## Ag2Se (Pnma)
HSE results
remark: doubtful: it includes the strain energy of another functional's geometry
energy of formation: -0.1 eV/atom
observed: Ag2Se (α, P212121): formation enthalpy = -38.7 kJ/mol (298 K, from 1045-1166 K vapour pressures, torsion Knudsen)

## PuPd2Si2 (I4/mmm)
MACE-MPA-0 (machine-learned potential) results
remark: not the ground state
energy of formation: -0.8 eV/atom

## TiNbAl (#194)
SCAN+rVV10 results
energy of formation: -0.4 eV/atom

## FeMnCo2Ni8 (P-31m)
r²SCAN results
energy of formation: 0.0 eV/atom